{"compound": "(10-1)-oriented K14O16P4Se3 surface", "space_group": "P1", "method": "DFT-r2SCAN", "remark": "may be polar", "surface formation energy [J m-2]": 0.3}
{"compound": "(010)-oriented B5BaO4 surface", "space_group": "Pmn2_1", "method": "DFT-PBEsol", "surface formation energy [J m-2]": 1.4}
{"compound": "(103)-oriented Au4BeCd3 surface", "space_group": "I4/mmm", "method": "r²SCAN+rVV10", "remark": "perhaps lowered by a distortion", "surface formation energy [J m-2]": 0.8}
{"compound": "(110)-oriented ordered Mn2Co4SiAs0.5P0.5 surface", "space_group": "P4/mmm", "method": "DFT-r2SCAN", "surface formation energy [J m-2]": 2.0}
{"compound": "Fe3Si", "space_group": "Pm-3n", "system": "(110) surface", "method": "DFT-r2SCAN", "surface formation energy [J m-2]": 2.3}
{"compound": "(041)-oriented Fe5Ir7 surface", "space_group": "Cmmm", "method": "DFT-r2SCAN", "surface formation energy [J m-2]": 2.5}
{"compound": "(310)-oriented BeMn surface", "space_group": "Pm-3m", "method": "DFT-r2SCAN", "surface formation energy [J m-2]": 2.5}
{"compound": "(11-21)-oriented β-CNb2 surface", "method": "DFT-r2SCAN", "surface formation energy [J m-2]": 2.7}
{"compound": "(10-17)-oriented Mn4NbZr surface", "space_group": "R3m", "method": "r²SCAN+rVV10", "surface formation energy [J m-2]": 2.5}
{"compound": "NbRh3", "space_group": "Pm-3m", "system": "(211) surface", "method": "DFT-r2SCAN", "surface formation energy [J m-2]": 2.9}
{"compound": "(201)-oriented post-aragonite CCaO3 surface", "experiment": "CCaO3 (R-3c): surface energy 0.23 J/m² (experimental)", "method": "DFT-r2SCAN", "remark": "perhaps lowered by a distortion", "surface formation energy [J m-2]": 0.3}
{"compound": "(110)-oriented Hf5Zn4 surface", "space_group": "I4/mmm", "method": "DFT-r2SCAN", "surface formation energy [J m-2]": 2.0}
{"compound": "(110)-oriented As3Sc4 surface", "space_group": "P4/nmm", "method": "r²SCAN+rVV10", "surface formation energy [J m-2]": 1.1}
{"compound": "(100)-oriented As3La4 surface", "space_group": "I-43d", "method": "DFT-r2SCAN", "surface formation energy [J m-2]": 0.9}
{"compound": "FePd6Au", "space_group": "C2/m", "system": "(31-2) surface", "method": "DFT-r2SCAN", "surface formation energy [J m-2]": 1.4}
{"compound": "(20-1)-oriented NbSe3 surface", "space_group": "P2_1/m", "method": "r²SCAN+rVV10", "surface formation energy [J m-2]": 0.3}
{"compound": "CdAs2", "space_group": "I4122", "system": "(110) surface", "method": "DFT-r2SCAN", "surface formation energy [J m-2]": 0.6}
{"compound": "(12-32)-oriented Fe8Si surface", "space_group": "R-3", "method": "DFT-r2SCAN", "surface formation energy [J m-2]": 2.5}
{"compound": "half-Heusler LiMgBi", "space_group": "F-43m", "system": "(331) surface", "method": "r²SCAN+rVV10", "surface formation energy [J m-2]": 0.6}
{"compound": "(101)-oriented Li5P3V surface", "space_group": "Imm2", "method": "DFT-r2SCAN", "remark": "may be polar", "surface formation energy [J m-2]": 0.5}
{"compound": "(110)-oriented B6Co20Ni3 surface", "space_group": "Fm-3m", "method": "DFT-r2SCAN", "surface formation energy [J m-2]": 2.6}
{"compound": "(213)-oriented B2Fe5P surface", "space_group": "I4/mcm", "method": "DFT-r2SCAN", "surface formation energy [J m-2]": 2.1}
{"compound": "(100)-oriented IrMnPt surface", "space_group": "P4mm", "method": "DFT-r2SCAN", "surface formation energy [J m-2]": 2.4}
{"compound": "(311)-oriented FeGe2 surface", "space_group": "Fm-3m", "method": "DFT-r2SCAN", "surface formation energy [J m-2]": 0.8}
{"compound": "(11-20)-oriented La4O12Tc3 surface", "space_group": "R-3", "method": "DFT-r2SCAN", "surface formation energy [J m-2]": 1.4}
{"compound": "(111)-oriented B3NiTi2 surface", "space_group": "Pmmm", "system": "non-spin-polarized", "method": "DFT-r2SCAN", "surface formation energy [J m-2]": 3.0}
{"compound": "SrP2O6", "space_group": "P21", "system": "(001) surface", "method": "r²SCAN+rVV10", "surface formation energy [J m-2]": 0.6}
{"compound": "(01-12)-oriented N2Ti3 surface", "space_group": "R-3c", "method": "DFT-r2SCAN", "surface formation energy [J m-2]": 2.3}
{"compound": "(310)-oriented Cs2K6P3Rb surface", "space_group": "Pmmn", "method": "DFT-r2SCAN", "surface formation energy [J m-2]": 0.2}
{"compound": "(111)-oriented ordered Cs0.5Li0.5Ge surface", "space_group": "Fd-3m", "method": "DFT-r2SCAN", "remark": "may be polar", "surface formation energy [J m-2]": 0.4}
{"compound": "(211)-oriented Cs2Te surface", "space_group": "Fm-3m", "method": "r²SCAN+rVV10", "surface formation energy [J m-2]": 0.3}
{"compound": "MgTiNi2", "space_group": "Fm-3m", "system": "(311) surface, no spin", "method": "DFT-r2SCAN", "surface formation energy [J m-2]": 1.9}